Simulation summary

alpha-quartz GeO2 (P3121), K_i diffusion, path: the lowest for long-range travel along one line, charge +1 by DFT (r2SCAN) (remark: not checked against measurements) -> migration barrier at a hydrostatic volume change of -1.5% 0.175 eV, migration barrier at a hydrostatic volume change of +1.5% 0.157 eV, migration barrier at -2% biaxial strain in the (001) plane 0.195 eV, migration barrier at +2% biaxial strain in the (001) plane 0.133 eV, migration barrier at -1% strain under uniaxial stress along [100] in the most favourable orientation 0.217 eV, migration barrier at +1% strain under uniaxial stress along [100] in the most favourable orientation 0.128 eV